1. C8H3BrO4Zn (P21/c): r2SCAN + SOC VB spin splitting 0.00 meV, VB spin-splitting coefficient α 0.00 eV Å, SOC-induced conduction-band spin splitting 0.00 meV, SOC-induced spin-splitting parameter α (conduction band) 0.00 eV Å
2. MgNb2Ru3 (P4/mmm): DFT (r2SCAN) DOS(E_F) 0.26 per eV per atom
3. Pt9ZnSb2 (P4/mmm): DFT (r2SCAN) avg. Bader charge (Pt) -0.33 e, avg. Bader charge (Zn) 0.78 e, avg. Bader charge (Sb) 1.09 e
4. Tl2Np3SnS8 (R3m): r2SCAN+rVV10 shifted to the HSE06 gap ordinary index n_o at 589 nm (E ⊥ c) 2.98, n (E ∥ c, λ = 589 nm) 2.82